Relaxed structures from a DFT study of Cl on S's site at the perfect screw dislocation in ZnS (F-43m)

They can include metastable forms and reference structures, such as a clean host or a free molecule. Learned potentials proposed many of the starting structures, and made any amorphous part.

The defect in the dipole's cell (ClS287Zn288, charge +1), relaxed in r2SCAN:
576
Lattice="20.1315 -18.6379 1.9058 19.5898 18.6379 -1.9058 0 0 15.2456" pbc="T T T"
Zn 13.947 9.646 -0.695
Zn 27.181 9.748 -0.743
S 13.945 11.981 -0.658
Zn 24.968 6.642 -0.638
S 24.978 8.971 -0.599
S 22.776 5.848 -0.529
Zn 18.357 6.571 -0.528
S 18.362 8.904 -0.546
Zn 20.556 9.701 -0.514
Zn 16.142 12.753 -0.458
S 20.55 12.033 -0.406
Zn 22.744 12.833 -0.436
S 16.107 15.084 -0.218
S 22.699 15.162 -0.213
Zn 18.293 15.897 -0.152
S 35.061 -0.468 0.249
S 1.885 -0.385 0.155
Zn 4.066 0.426 0.21
Zn 37.248 0.361 0.203
Zn 25.155 -2.673 0.285
Zn 11.922 -2.742 0.398
S 8.47 -0.349 0.406
S 4.031 2.749 0.439
S 29.683 -3.456 0.547
Zn 30.475 0.339 0.587
Zn 6.222 3.536 0.616
Zn 32.734 3.455 0.619
S 6.223 5.865 0.665
Zn 29.649 -5.803 0.772
S 32.711 5.781 0.783
S 30.536 2.645 0.871
Zn 8.432 6.607 0.887
Zn 10.63 9.707 0.949
Zn 28.287 6.621 1.028
Zn 9.795 -5.76 1.125
S 10.655 2.681 1.066
S 12.85 5.783 1.121
S 28.289 8.95 1.133
Zn 10.636 0.353 1.159
S 15.055 8.883 1.224
S 7.592 -6.556 1.306
Zn 12.864 3.444 1.27
Zn 26.067 3.544 1.303
S 26.083 5.866 1.252
Zn 15.054 6.549 1.278
Zn 23.865 9.737 1.322
S 9.809 -3.429 1.359
Zn 31.846 -3.023 1.354
S 17.283 2.68 1.447
S 19.471 5.811 1.385
Zn 21.663 6.61 1.377
S 21.669 8.941 1.385
Zn 17.254 9.664 1.358
S 17.248 11.997 1.446
S 23.862 12.068 1.447
S 28.416 -0.358 1.548
S 23.888 2.746 1.476
Zn 19.473 3.48 1.498
Zn 19.441 12.795 1.512
Zn 5.295 -2.663 1.63
S 15.128 -0.459 1.571
S 21.741 -0.388 1.749
Zn 17.312 0.35 1.661
Zn 23.913 0.424 1.706
S 19.395 15.123 1.735
Zn 21.582 15.932 1.722
S 19.665 -3.513 2.063
Zn 15.256 -2.763 2.075
Zn 21.846 -2.707 2.086
S 5.169 -0.358 2.099
S 38.309 -0.422 2.106
Zn 0.778 0.389 2.084
S 26.304 -3.449 2.232
Cl 31.879 -0.596 2.235
Zn 34.112 0.382 2.191
Zn 19.762 -15.151 2.313
S 17.517 -6.638 2.346
Zn 19.706 -5.839 2.289
S 13.084 -3.557 2.31
Zn 28.48 -2.644 2.317
Zn 7.341 0.449 2.314
S 17.564 -15.955 2.358
S 19.745 -12.823 2.423
Zn 21.942 -12.026 2.438
S 21.941 -9.695 2.424
Zn 17.524 -8.966 2.444
S 24.134 -6.57 2.362
Zn 15.328 -12.079 2.525
Zn 24.138 -8.905 2.493
Zn 26.332 -5.792 2.475
S 33.833 2.659 2.502
S 7.334 2.767 2.533
S 15.325 -9.753 2.575
Zn 13.106 -5.87 2.551
S 28.559 -9.692 2.683
S 30.759 -6.586 2.731
Zn 31.603 6.588 2.714
Zn 29.368 3.484 2.791
S 9.54 5.816 2.821
Zn 10.902 -8.914 2.862
Zn 9.538 3.479 2.927
S 29.399 5.814 2.901
S 11.738 8.916 2.883
S 10.903 -6.583 2.984
Zn 11.745 6.576 3
Zn 32.966 -5.894 3.147
Zn 13.946 9.654 3.115
Zn 27.181 9.75 3.063
Zn 6.473 -5.782 3.242
S 11.807 -0.52 3.215
S 13.969 2.652 3.208
S 27.186 2.763 3.204
S 16.163 5.778 3.2
Zn 24.969 6.64 3.169
S 24.979 8.969 3.21
S 13.946 11.989 3.153
S 32.926 -3.551 3.346
Zn 16.165 3.443 3.331
S 22.777 5.846 3.28
Zn 18.359 6.57 3.283
S 18.364 8.903 3.265
Zn 20.559 9.7 3.297
Zn 8.594 -2.619 3.417
Zn 13.983 0.31 3.427
Zn 27.193 0.456 3.407
S 20.59 2.714 3.416
Zn 22.774 3.518 3.376
S 20.552 12.031 3.404
Zn 16.142 12.764 3.354
Zn 22.746 12.831 3.373
S 6.423 -3.447 3.487
Zn 35.122 -2.78 3.6
S 18.439 -0.421 3.596
S 25.035 -0.367 3.623
Zn 20.619 0.387 3.629
S 16.094 15.093 3.588
S 22.7 15.16 3.597
Zn 18.282 15.894 3.659
Zn 18.548 -2.738 3.945
S 16.37 -3.545 3.999
S 22.972 -3.48 4.02
S 1.882 -0.387 3.968
Zn 37.195 0.346 4.047
Zn 4.063 0.425 4.022
Zn 25.154 -2.678 4.087
S 34.988 -0.469 4.119
S 20.863 -15.923 4.206
S 20.819 -6.605 4.207
Zn 16.407 -5.867 4.248
Zn 23.011 -5.811 4.246
Zn 11.922 -2.741 4.209
S 8.471 -0.349 4.217
Zn 16.46 -15.174 4.287
Zn 23.056 -15.121 4.255
S 23.048 -12.791 4.346
Zn 18.638 -12.06 4.336
S 18.632 -9.731 4.347
Zn 20.828 -8.936 4.322
S 4.029 2.749 4.251
S 16.435 -12.852 4.416
S 25.249 -9.67 4.415
S 14.217 -6.651 4.445
S 27.45 -6.558 4.414
S 29.648 -3.414 4.37
Zn 6.221 3.536 4.427
Zn 25.246 -12.004 4.463
Zn 14.217 -8.975 4.494
Zn 32.75 3.466 4.468
S 6.223 5.865 4.477
Zn 27.453 -8.902 4.561
Zn 29.648 -5.768 4.59
S 32.712 5.793 4.594
S 12.008 -9.721 4.737
S 30.484 2.816 4.724
Zn 8.431 6.608 4.697
Zn 28.283 6.629 4.833
Zn 10.63 9.714 4.757
Zn 9.796 -5.759 4.935
S 10.655 2.681 4.877
S 12.851 5.782 4.931
S 28.287 8.958 4.941
Zn 10.637 0.353 4.97
S 15.056 8.884 5.031
S 7.592 -6.555 5.115
Zn 12.864 3.444 5.081
Zn 26.064 3.544 5.126
S 26.083 5.866 5.062
Zn 15.054 6.55 5.088
Zn 23.867 9.736 5.132
S 9.809 -3.429 5.17
Zn 30.171 0.665 5.222
S 19.473 5.809 5.196
Zn 21.666 6.608 5.188
S 21.672 8.939 5.195
Zn 17.255 9.665 5.167
Zn 31.753 -2.731 5.264
S 17.285 2.679 5.258
S 23.886 2.744 5.287
Zn 19.475 3.478 5.309
S 17.249 11.998 5.254
S 23.864 12.067 5.257
Zn 19.442 12.795 5.321
Zn 5.296 -2.665 5.44
S 15.13 -0.459 5.382
S 28.181 -0.369 5.415
Zn 17.314 0.349 5.472
Zn 23.909 0.421 5.509
S 19.395 15.123 5.541
Zn 21.582 15.932 5.53
S 21.735 -0.39 5.557
S 19.662 -3.514 5.873
Zn 15.256 -2.763 5.886
Zn 21.842 -2.709 5.895
S 5.169 -0.359 5.909
S 38.302 -0.425 5.921
Zn 0.771 0.387 5.895
Zn 19.754 -15.158 6.125
Zn 19.705 -5.84 6.1
S 13.085 -3.556 6.121
S 26.273 -3.458 6.052
Zn 33.839 0.331 6.077
Zn 7.34 0.449 6.125
S 17.554 -15.963 6.17
S 19.741 -12.829 6.235
Zn 21.938 -12.032 6.249
S 21.937 -9.7 6.235
S 17.516 -6.637 6.157
S 24.126 -6.577 6.174
Zn 28.45 -2.671 6.172
Zn 15.332 -12.074 6.34
Zn 17.525 -8.964 6.256
Zn 24.134 -8.911 6.304
Zn 26.322 -5.8 6.289
S 31.674 -0.535 6.319
S 33.833 2.657 6.327
S 7.334 2.767 6.344
S 15.326 -9.748 6.387
Zn 13.107 -5.869 6.362
S 28.559 -9.691 6.493
S 30.759 -6.581 6.536
Zn 31.613 6.603 6.533
S 9.54 5.815 6.632
Zn 10.902 -8.911 6.672
Zn 9.538 3.479 6.738
Zn 29.342 3.593 6.693
S 29.388 5.889 6.739
S 11.739 8.915 6.69
S 10.903 -6.58 6.796
Zn 11.745 6.576 6.809
Zn 32.963 -5.871 6.949
Zn 13.947 9.654 6.921
Zn 27.182 9.751 6.876
S 11.808 -0.52 7.026
S 13.97 2.651 7.019
S 27.173 2.785 7.036
S 16.165 5.776 7.008
Zn 24.971 6.642 6.983
S 24.98 8.971 7.022
S 13.948 11.988 6.953
Zn 6.475 -5.783 7.052
Zn 16.167 3.441 7.141
S 22.779 5.845 7.092
Zn 18.361 6.569 7.093
S 18.366 8.902 7.074
Zn 20.561 9.698 7.107
S 32.937 -3.544 7.154
Zn 8.596 -2.619 7.227
Zn 13.984 0.309 7.238
S 20.59 2.713 7.229
Zn 22.775 3.516 7.191
S 20.555 12.03 7.213
Zn 16.142 12.765 7.161
Zn 22.749 12.83 7.183
S 6.426 -3.448 7.296
Zn 27.099 0.474 7.314
Zn 35.118 -2.765 7.419
S 18.44 -0.421 7.409
Zn 20.621 0.386 7.443
S 16.104 15.093 7.396
S 22.704 15.159 7.404
S 24.97 -0.371 7.462
Zn 18.288 15.898 7.466
S 16.37 -3.543 7.811
S 22.955 -3.486 7.834
Zn 18.548 -2.738 7.757
S 1.881 -0.388 7.777
Zn 4.063 0.424 7.832
Zn 25.133 -2.681 7.908
S 34.984 -0.458 7.925
Zn 37.178 0.35 7.854
S 20.86 -15.925 8.018
S 20.814 -6.609 8.019
Zn 11.923 -2.741 8.021
S 8.473 -0.349 8.027
Zn 16.452 -15.186 8.101
Zn 23.053 -15.123 8.066
Zn 18.634 -12.064 8.148
Zn 20.826 -8.939 8.134
Zn 16.408 -5.865 8.06
Zn 23.005 -5.816 8.058
S 4.029 2.747 8.062
S 16.433 -12.858 8.228
S 23.046 -12.793 8.158
S 18.63 -9.734 8.159
S 25.247 -9.674 8.227
S 27.448 -6.565 8.225
S 29.661 -3.437 8.181
Zn 6.22 3.534 8.238
Zn 25.245 -12.007 8.274
Zn 14.221 -8.969 8.307
S 14.218 -6.647 8.257
Zn 32.729 3.462 8.268
S 6.222 5.863 8.288
Zn 27.452 -8.907 8.373
Zn 29.649 -5.784 8.403
S 32.709 5.79 8.408
S 12.012 -9.708 8.549
Zn 30.427 0.411 8.532
S 30.503 2.714 8.495
Zn 8.431 6.605 8.508
Zn 10.631 9.704 8.568
Zn 9.796 -5.758 8.748
S 10.655 2.68 8.688
S 12.851 5.781 8.741
Zn 28.273 6.653 8.681
Zn 10.638 0.353 8.781
S 15.06 8.877 8.835
S 28.285 8.976 8.765
S 7.593 -6.553 8.928
Zn 12.865 3.442 8.891
S 26.077 5.88 8.884
Zn 15.056 6.544 8.896
Zn 23.867 9.736 8.945
S 9.81 -3.428 8.982
Zn 26.057 3.559 8.955
S 19.473 5.81 9.007
Zn 21.666 6.608 9
S 21.671 8.94 9.007
Zn 17.256 9.663 8.975
Zn 31.789 -2.75 9.078
S 17.286 2.68 9.07
S 23.881 2.75 9.108
Zn 19.476 3.478 9.122
S 17.255 11.996 9.059
S 23.863 12.068 9.07
Zn 19.447 12.794 9.129
Zn 5.299 -2.665 9.249
S 15.131 -0.458 9.194
S 28.294 -0.351 9.173
Zn 17.315 0.35 9.285
S 19.407 15.123 9.345
Zn 21.591 15.933 9.338
S 21.722 -0.39 9.382
Zn 23.887 0.428 9.355
S 19.657 -3.515 9.687
Zn 15.258 -2.762 9.698
Zn 21.837 -2.71 9.711
S 5.173 -0.36 9.718
S 38.304 -0.422 9.724
Zn 0.771 0.388 9.703
Zn 19.753 -15.158 9.937
Zn 19.703 -5.841 9.912
S 13.086 -3.554 9.933
S 26.273 -3.457 9.859
Zn 28.438 -2.639 9.936
Zn 33.857 0.317 9.886
Zn 7.343 0.448 9.935
S 17.556 -15.96 9.983
S 19.741 -12.828 10.046
S 21.937 -9.699 10.047
S 17.514 -6.639 9.969
S 24.127 -6.576 9.985
Zn 21.938 -12.031 10.061
Zn 17.524 -8.967 10.068
Zn 24.134 -8.911 10.115
Zn 26.325 -5.799 10.099
S 31.682 -0.534 10.147
S 33.831 2.652 10.13
Zn 15.329 -12.079 10.152
S 15.325 -9.752 10.198
Zn 13.108 -5.867 10.175
S 7.334 2.766 10.155
S 28.559 -9.695 10.304
S 30.764 -6.593 10.348
Zn 31.606 6.593 10.344
S 9.539 5.813 10.443
Zn 10.904 -8.906 10.488
Zn 9.539 3.477 10.549
Zn 29.382 3.51 10.461
S 29.397 5.834 10.538
S 11.74 8.908 10.502
S 10.904 -6.576 10.609
Zn 11.745 6.57 10.62
Zn 13.953 9.633 10.729
Zn 27.179 9.756 10.7
Zn 32.971 -5.889 10.754
S 11.807 -0.519 10.838
S 13.969 2.652 10.83
S 27.189 2.774 10.838
S 16.163 5.778 10.821
Zn 24.966 6.646 10.805
S 24.977 8.974 10.839
S 13.965 11.963 10.751
Zn 6.474 -5.783 10.866
S 22.775 5.849 10.908
Zn 18.359 6.57 10.904
S 18.363 8.904 10.886
Zn 20.558 9.7 10.919
S 32.957 -3.566 10.967
Zn 8.595 -2.619 11.04
Zn 13.983 0.31 11.05
S 20.589 2.715 11.045
Zn 16.166 3.443 10.953
Zn 22.773 3.521 11.011
S 20.552 12.033 11.027
Zn 16.153 12.756 10.968
Zn 22.746 12.832 10.996
S 6.424 -3.447 11.109
Zn 27.178 0.462 11.083
Zn 35.131 -2.77 11.225
S 18.438 -0.42 11.226
S 16.129 15.085 11.195
S 22.701 15.161 11.22
S 25.023 -0.363 11.265
Zn 20.618 0.388 11.267
Zn 18.31 15.895 11.272
S 16.37 -3.544 11.624
S 22.962 -3.481 11.646
Zn 18.547 -2.738 11.572
S 1.891 -0.386 11.581
Zn 4.071 0.426 11.64
Zn 25.14 -2.673 11.716
S 35.001 -0.464 11.737
Zn 37.191 0.352 11.658
S 20.862 -15.924 11.829
S 20.817 -6.606 11.831
Zn 11.923 -2.74 11.833
S 8.471 -0.349 11.839
Zn 16.444 -15.188 11.91
Zn 23.054 -15.122 11.877
Zn 20.826 -8.937 11.945
Zn 16.408 -5.866 11.872
Zn 23.008 -5.812 11.869
S 4.031 2.749 11.873
S 16.433 -12.858 12.039
S 23.047 -12.793 11.969
Zn 18.633 -12.064 11.959
S 18.631 -9.733 11.971
S 25.247 -9.674 12.038
S 27.45 -6.567 12.034
S 29.665 -3.446 11.971
Zn 6.222 3.535 12.05
Zn 25.245 -12.007 12.085
Zn 14.219 -8.974 12.118
S 14.217 -6.65 12.069
Zn 32.728 3.456 12.066
S 6.223 5.863 12.099
Zn 27.452 -8.909 12.183
Zn 29.652 -5.79 12.209
Zn 30.503 0.36 12.18
S 32.712 5.786 12.217
S 30.52 2.682 12.297
Zn 8.431 6.604 12.32
S 12.01 -9.716 12.361
Zn 10.631 9.698 12.378
S 10.655 2.68 12.5
Zn 28.288 6.621 12.477
Zn 9.796 -5.757 12.561
Zn 10.637 0.353 12.593
S 12.85 5.781 12.555
S 28.289 8.952 12.573
S 7.591 -6.549 12.744
Zn 12.864 3.442 12.704
S 26.084 5.868 12.693
Zn 15.054 6.546 12.711
S 15.056 8.881 12.657
S 9.809 -3.427 12.795
Zn 26.076 3.544 12.758
S 19.469 5.812 12.82
Zn 21.661 6.612 12.814
S 21.668 8.943 12.82
Zn 17.254 9.662 12.789
Zn 23.863 9.739 12.759
Zn 31.782 -2.771 12.862
S 17.282 2.681 12.882
S 23.893 2.748 12.918
Zn 19.472 3.481 12.934
S 17.249 11.996 12.878
S 23.861 12.071 12.883
Zn 19.442 12.795 12.945
S 15.127 -0.459 13.006
S 28.346 -0.341 12.973
Zn 5.297 -2.664 13.063
Zn 17.31 0.351 13.098
S 21.747 -0.386 13.192
Zn 23.923 0.425 13.158
S 19.399 15.124 13.167
Zn 21.585 15.934 13.155
S 19.664 -3.512 13.499
Zn 15.256 -2.763 13.51
Zn 21.845 -2.705 13.524
S 5.17 -0.358 13.532
S 38.332 -0.423 13.519
Zn 0.794 0.393 13.508
Zn 19.755 -15.156 13.747
Zn 19.706 -5.839 13.724
S 13.085 -3.557 13.745
S 26.282 -3.456 13.668
Zn 28.437 -2.622 13.7
Zn 33.866 0.322 13.677
Zn 7.341 0.449 13.748
S 17.558 -15.959 13.792
S 17.517 -6.637 13.781
S 24.13 -6.573 13.796
S 19.742 -12.827 13.858
Zn 21.939 -12.029 13.872
S 21.938 -9.697 13.858
Zn 17.524 -8.965 13.878
Zn 24.135 -8.909 13.926
Zn 26.329 -5.799 13.907
S 31.692 -0.541 13.91
S 33.837 2.652 13.936
Zn 15.329 -12.08 13.961
S 15.326 -9.752 14.01
Zn 13.106 -5.87 13.986
S 7.335 2.767 13.967
S 28.558 -9.696 14.115
S 30.767 -6.599 14.157
Zn 31.607 6.588 14.151
Zn 10.902 -8.913 14.298
Zn 29.405 3.482 14.257
S 9.539 5.815 14.256
S 29.405 5.811 14.347
S 11.738 8.913 14.318
S 10.903 -6.582 14.42
Zn 9.539 3.478 14.361
Zn 11.745 6.574 14.434
Zn 32.987 -5.937 14.546
S 11.806 -0.52 14.649
S 13.968 2.651 14.643
S 27.206 2.761 14.649
S 16.162 5.778 14.635
Zn 6.472 -5.78 14.68
S 33.011 -3.61 14.707
Zn 16.164 3.443 14.765
Zn 22.773 3.52 14.813
S 6.423 -3.446 14.923
Zn 8.594 -2.618 14.853
Zn 13.981 0.31 14.862
Zn 27.217 0.446 14.891
S 20.589 2.716 14.852
Zn 35.173 -2.788 15.026
S 18.441 -0.419 15.033
S 25.053 -0.362 15.078
Zn 20.621 0.389 15.068
S 16.37 -3.544 15.434
Zn 18.548 -2.737 15.382
S 22.974 -3.477 15.457
S 20.866 -15.921 15.639
S 20.821 -6.604 15.642
Zn 16.451 -15.187 15.718
Zn 23.058 -15.119 15.688
Zn 16.407 -5.866 15.682
Zn 23.012 -5.809 15.68
S 23.049 -12.79 15.78
Zn 18.635 -12.061 15.77
S 18.632 -9.731 15.782
S 25.248 -9.672 15.849
Zn 20.828 -8.935 15.756
S 27.448 -6.567 15.845
S 16.435 -12.858 15.85
Zn 25.246 -12.006 15.897
Zn 14.218 -8.975 15.928
S 14.217 -6.651 15.88
Zn 27.452 -8.91 15.994
S 12.01 -9.721 16.172
